Calculations on the reaction Ru(EtCp)2* → Ru(cyclo[C(CHCH3)CHCHCHCH])(EtCp)* + H* on Ru(0001) with harmonic transition-state theory on optB88-vdW//rev-vdW-DF2 (remark: the same calculation in rev-vdW-DF2 missed its lab check on barriers) yield a log10 of the forward rate constant in s⁻¹ at 200 °C of 8.6, a log10 of the forward rate constant in s⁻¹ at 300 °C of 9.4, a log10 of the forward rate constant in s⁻¹ at 400 °C of 10.0, a log10 of the reverse rate constant in s⁻¹ at 300 °C, per site at unit coverages of -7.4 and a log10 γ at 300 °C, γ = reaction probability per gas-surface collision of 0.0.